With PBEsol, we obtain for the (11-20) surface of PdAuBi6 in R-3 (7.0 Å film) an average DOS within approximately ±0.2 eV of the Fermi level of 0.419 states/eV per atom.
Calculations on CoPdPt2 (11-20) in R-3m (t_film = 4.1 Å) with HSE06 yield an average DOS within approximately ±0.2 eV of the Fermi level of 0.331 states/eV per atom, an electron spin polarization in an energy window around E_F of -17.57 % and a largest atomic spin magnetic moment of 2.464 μ_B.
Calculations on Ag3In (100) in Pmmn (t_film = 7.1 Å) with r2SCAN yield an average DOS within approximately ±0.2 eV of the Fermi level of 0.448 states/eV per atom.
With HSE06, we obtain for the (110) surface of LaPdIn4 in Cmcm (13.2 Å film) an average DOS within approximately ±0.2 eV of the Fermi level of 0.350 states/eV per atom.
With AM05, we obtain for Au3BaGe (100) in I4mm (t_film = 7.1 Å) an average DOS within approximately ±0.2 eV of the Fermi level of 0.395 states/eV per atom.
With PBEsol, we obtain for Al2Ti (010) in Pmmn (t_film = 7.5 Å) an average DOS within approximately ±0.2 eV of the Fermi level of 0.797 states/eV per atom.
With HSE06, we obtain for Al5Co4Pd (110) in P4/mmm (t_film = 7.9 Å) an average DOS within approximately ±0.2 eV of the Fermi level of 0.403 states/eV per atom.
With PBEsol, we obtain for Ag2S6SeV3 (10-10) in P-62m (t_film = 4.7 Å) an average DOS within approximately ±0.2 eV of the Fermi level of 0.634 states/eV per atom.
With rMS-RPBEl, we obtain for AgAl2Au2Ca (11-20) in P-3m1 (t_film = 6.6 Å) an average DOS within approximately ±0.2 eV of the Fermi level of 0.466 states/eV per atom.
With rev-vdW-DF2, we obtain for a two-dimensional (2D) nanosheet of ReS5SeTa2 in Cm (1 layer thick) an average DOS within approximately ±0.2 eV of the Fermi level of 0.437 states/eV per atom.
With PBEsol, we obtain for AlFe6Ga2 in C2/m an average DOS within approximately ±0.2 eV of the Fermi level of 0.647 states/eV per atom, an electron spin polarization in an energy window around E_F of -34.34 %, a Voigt–Reuss–Hill shear modulus of 46.41 GPa, a Hill Young's modulus E_H of 127.5 GPa, a largest atomic spin magnetic moment of 2.302 μ_B and a Poisson's ratio (Hill) of 0.373.
Calculations on Br2Cl4Cs2V in I4/mmm with PBEsol yield an average DOS within approximately ±0.2 eV of the Fermi level of 0.804 states/eV per atom, an electron spin polarization in an energy window around E_F of 100 %, a Voigt–Reuss–Hill shear modulus of 5.78 GPa, a Hill Young's modulus E_H of 14.86 GPa, a second-order elastic constant C11 of 22.72 GPa and a second-order elastic constant C12 of 6.00 GPa.
Calculations on NSbTi2 (11-20) in P63/mmc (t_film = 8.0 Å) with PBEsol yield an average DOS within approximately ±0.2 eV of the Fermi level of 0.660 states/eV per atom.
With r2SCAN, we obtain for AlCo2Ti (100) in Imm2 (t_film = 4.6 Å) (remark: doubtful) an average DOS within approximately ±0.2 eV of the Fermi level of 0.675 states/eV per atom, an electron spin polarization in an energy window around E_F of -46.55 % and a largest atomic spin magnetic moment of 1.357 μ_B.
Calculations on the (001) surface of ScZrGe in P4/nmm (7.5 Å film) with HSE06 yield an average DOS within approximately ±0.2 eV of the Fermi level of 0.312 states/eV per atom.
Calculations on AsCuFr (010) in C2/m (t_film = 4.1 Å) with r2SCAN yield an average DOS within approximately ±0.2 eV of the Fermi level of 1.167 states/eV per atom.
Calculations on Al4NbNi2Ta in Cm with r2SCAN yield an average DOS within approximately ±0.2 eV of the Fermi level of 0.714 states/eV per atom.
Calculations on Ag2Au2La (100) in I4/mmm (t_film = 10.0 Å) with PBEsol yield an average DOS within approximately ±0.2 eV of the Fermi level of 0.505 states/eV per atom.
Calculations on a slab model of the (0001) surface of FeMn3 (thickness ≈ 12 Å, indexed as {0001} in the underlying hexagonal cell) with HISS yield an average DOS within approximately ±0.2 eV of the Fermi level of 0.461 states/eV per atom.
With MS-B86bl, we obtain for MgN2Ta (101) in I41/amd (t_film = 11.5 Å) an average DOS within approximately ±0.2 eV of the Fermi level of 0.258 states/eV per atom.
With HSE06, we obtain for Ba3In4Sr2 (10-11) in P-3m1 (t_film = 13.8 Å) an average DOS within approximately ±0.2 eV of the Fermi level of 0.542 states/eV per atom.
Calculations on Ca3In3Pt2 (10-10) in P-62m (t_film = 12.7 Å) with vdW-DF-cx (remark: doubtful) yield an average DOS within approximately ±0.2 eV of the Fermi level of 0.544 states/eV per atom.
Calculations on Cr3Mn4 in I4/mmm with HSE06 yield an average DOS within approximately ±0.2 eV of the Fermi level of 0.698 states/eV per atom.
With r2SCAN, we obtain for the (10-10) surface of Pd5Zn in P-62m (16.3 Å film) an average DOS within approximately ±0.2 eV of the Fermi level of 1.463 states/eV per atom.